At the PBE level, SbNi2AlO6 [R3] (biaxially strained by +1% in the (0001) plane) shows a highest spin moment of any atom of 1.480 Bohr magnetons, an E_strain of 1.990 meV per atom and a ⟨σ∥⟩ (tension positive) of 3.355 GPa. At the PBE level, NaFe6Ag4 [Fddd] shows a highest spin moment of any atom of 2.740 Bohr magnetons.